Simulation summary

(2×1) Si(100) with one hydrogen atom chemisorbed on each atom of the surface dimers, etch step (*Si)2(*SiH)SiH + HCl(g) → (*Si)2SiHCl + *SiH2 (HCl breaking the Si-Si dimer bond; biaxially strained by -2%), 1.14 nm² surface cell by HSE06-D3(BJ)//r²SCAN+rVV10 with a CCSD(T) cluster correction (remark: not checked against measurements) => reactant adsorption energy (negative if bound) -0.15 eV, product energy minus the sum of the isolated reactant energies -0.90 eV
otherwise H-covered Si(001) with a (2×1) reconstruction, reaction SiH4(g) → SiH3* + H* (dissociative adsorption; SiH3 goes to the Ge atom and H to the Si atom) at the two atoms of one dimer (bare Si and bare Ge), 2.36 nm² surface cell by RPBE//r²SCAN+rVV10 (remark: not checked against measurements) => adsorption energy before reaction (negative if bound) 0.05 eV, reaction energy with the separated reactants as the zero of energy, to the product -1.48 eV
amorphous SiO2 surface with an F coverage of 4.1 nm⁻², ligand transfer F* + AlCl(CH3)2 → CH3* + AlFCl(CH3), which hands CH3 to a top Si atom (originally bonded to 3 O and 1 F), 1.45 nm² surface cell by HSE06-D3(BJ)//r²SCAN+rVV10 (remark: not checked against measurements; one patch of a glass that a learned potential made) => adsorption energy before reaction (negative if bound) -0.83 eV, ΔE (separated reactants → separated products) -0.55 eV, energy change from the separated reactants to the products as adsorbed, desorption not included -1.26 eV, desorption energy (E_des) of the gas-phase product 0.70 eV
otherwise H-covered 4H-SiC(0001), reaction H(g) + CH3* → CH4(g) (abstraction by a radical) at a surface Si atom, a neighbouring Si bears H, 0.98 nm² cell by HSE06-D3(BJ)//r²SCAN+rVV10 with a CCSD(T) cluster correction (remark: not checked against measurements) => adsorption energy before reaction (negative if bound) -0.02 eV, energy of the separated products relative to the separated reactants -0.72 eV, E_rxn with the gaseous product still adsorbed, relative to the separated reactants -0.84 eV, E_des of the gaseous product 0.12 eV
non-crystalline InGaZnO4 with 6.9 surface OH per nm², reaction O-H* + AlMe3 → O-AlMe2* + CH4 (first ligand exchange), 1.16 nm² surface cell by RPBE//r²SCAN+rVV10 (remark: not checked against measurements; one patch of a glass that a learned potential made) => adsorption energy before reaction (negative if bound) -0.75 eV, energy of the separated products relative to the separated reactants -2.33 eV, ΔE_rxn from the separated reactants to the separated products, at the most favourable site found -2.60 eV, E_rxn with the gaseous product still adsorbed, relative to the separated reactants -2.17 eV, E_des of the gaseous product -0.15 eV
(10-10) face of AlN with one F adsorbed on each topmost Al site and one H on each topmost N site, etch step *AlF + *NH + HF(g) → *AlF-F + *NH-H (HF splitting its H-F bond over AlF and NH), 0.93 nm² surface cell by rev-vdW-DF2//r²SCAN+rVV10 (remark: not checked against measurements) => reactant adsorption energy (negative if bound) -0.46 eV, product energy minus the sum of the isolated reactant energies 0.99 eV
NH2/NH-terminated β-Si3N4(0001) (6.0 NH2 nm⁻², 6.0 NH nm⁻²), reaction N-Ti(NMe2)3* + NH3 → N-Ti(NH2)(NMe2)2* + HNMe2 (co-reactant's ligand exchange; following N-H* + Ti(NMe2)4 → N-Ti(NMe2)3* + HNMe2; the grafted Ti is bonded to one NH of the surface), 1.50 nm² surface cell by ωB97M-V//r²SCAN+rVV10 with a CCSD(T) cluster correction (remark: not checked against measurements) => adsorption energy before reaction (negative if bound) -0.39 eV, energy of the separated products relative to the separated reactants 0.08 eV, E_rxn with the gaseous product still adsorbed, relative to the separated reactants 0.25 eV
α-Al2O3(0001), hydroxylated, 15.3 bridging OH groups/nm², reaction O-H* + W(NtBu)2(NMe2)2 → O-W(NtBu)2(NMe2)* + HNMe2 (first ligand exchange), 1.37 nm² surface cell by HSE06-D3(BJ)//r²SCAN+rVV10 (remark: not checked against measurements) => adsorption energy before reaction (negative if bound) -1.15 eV, ΔE_rxn from the separated reactants to the separated products, at the most favourable site found -1.69 eV